First-principles data

Compound; Space group; System; Method; Result; lab value
HfZrN2; P4/mmm; -; r2SCAN meta-GGA; volume 11.8 Å³ per atom; -
Lu3MnFe2Sn6; Cmmm; -; GGA-PBE; highest spin magnetic moment among all atomic sites 2.970 μB; -
BaCaLuAsO6; P42/mmc; +2% isotropic strain within the (001) plane; HSE06@PBE; computed band gap 4.53 eV; -
Pt2GeSi; Pmc21; -0.75% isotropic strain within the (001) plane; GGA-PBE; "electronic DOS in a window of about ±0.2 eV centered on the Fermi energy 0.251 states/eV per atom; energy relative to the unstrained structure 1.419 meV atom⁻¹; mean in-plane stress σ_∥ (positive = tensile) -1.683 GPa"; -
GeSiO4; P321; at 6 GPa; vdW-DF-cx; computed band gap 4.26 eV; -
Be3Ti; R-3m; +1.6% uniaxial strain along [11-20]; GGA-PBEsol; "c lattice constant 21.05 angstrom; ρ_calc 3.073 g/cm³; mean distance to the closest neighbouring atom 2.251 angstrom; shortest center-to-vertex distance in the Be coordination polyhedron 2.129 angstrom; longest Be bond length in the first coordination shell 2.274 angstrom; strain averaged over the two transverse directions -0.318 %"; "unstrained Be3Ti (NbBe3 type, R-3m): a = 4.49, c = 21.32 Å; unstrained Be3Ti (R-3m): density = 3.008 g/cm³ (X-ray density)"
TiWSi; P-62m; -; SevenNet-0 (machine-learned potential); ΔH_f -0.58 eV per atom; -
Zr4InAlN2; P-6m2; -2% isotropic strain within the (0001) plane; GGA-PBEsol; lattice strain Δd/d_0 of the (0001) planes 1.641 %; -
Na6PBi; P-6m2; -; GGA-PBE; ΔH_f -0.34 eV per atom; -
RuPdSi2; P21; -; GGA-PBEsol; "ρ_calc 8.347 g/cm³; mean distance to the closest neighbouring atom 2.451 angstrom; lattice constant a 4.716 angstrom; b 4.709 angstrom; c lattice constant 4.726 angstrom; conventional unit-cell parameter β 91.73 °"; -
LiOH; P4/nmm; -2.4% uniaxial strain along [110], other dimensions held; r²SCAN+D3(BJ); "energy relative to the unstrained structure 1.396 meV atom⁻¹; uniaxial stress σ (positive in tension) -2.253 GPa"; -
InSc2N3; I4/mmm; on the lattice of YSc2N3; PBE0; computed lowest direct bandgap 2.438 eV; -